Simulation summary

r2SCAN gives LuAuSi (space group P-6m2) an average DOS within approximately ±0.2 eV of the Fermi level of 0.215 states/eV per atom. PBEsol predicts that Ta₂Ir₂Al (space group P4/mbm) has an average DOS within approximately ±0.2 eV of the Fermi level of 0.487 states/eV per atom. mBEEF gives ordered InP₀.₄Sb₀.₆ (space group Immm) an average DOS within approximately ±0.2 eV of the Fermi level of 0.523 states/eV per atom. PBEsol gives Sc₄As₃ (space group R-3m) (at 4 GPa) an average DOS within approximately ±0.2 eV of the Fermi level of 0.481 states/eV per atom. mBEEF predicts that bismuth-IV (-2.25% biaxial strain in the (010) plane, other dimensions held) has an average DOS within approximately ±0.2 eV of the Fermi level of 0.509 states/eV per atom. PBEsol gives NiCu₄Al₂ (space group I4mm) (remark: doubtful: the cells may differ in a second way, such as a distortion that only some of them made, so their differences needn't come from the stated change) an average DOS within approximately ±0.2 eV of the Fermi level of 0.391 states/eV per atom. r²SCAN+D3(BJ) predicts that Sb₅Te₂ (space group I4/mmm) has an average DOS within approximately ±0.2 eV of the Fermi level of 0.410 states/eV per atom. rMS-RPBEl predicts that MnNi₆Ga (space group P4/mmm) (-2.4% uniaxial strain along [001]) has an average DOS within approximately ±0.2 eV of the Fermi level of 0.583 states/eV per atom, a spin polarisation of the electronic states near the Fermi level of -21.26 % and a largest on-site spin moment of 3.394 μB. WC gives MgLa₃N (space group Pmmm) (-3% biaxial strain in the (010) plane) an average DOS within approximately ±0.2 eV of the Fermi level of 1.069 states/eV per atom. HSE12+SOC gives Ca2MgHg4Ga3 (space group P-4m2) an average DOS within approximately ±0.2 eV of the Fermi level of 0.314 states/eV per atom. MS-PBEl gives Ta₂Se₃ (space group P2₁/m) (+1.5% biaxial strain in the (100) plane) an average DOS within approximately ±0.2 eV of the Fermi level of 0.436 states/eV per atom. rSCAN gives In4SbSe3 (space group I4/mmm) an average DOS within approximately ±0.2 eV of the Fermi level of 0.361 states/eV per atom.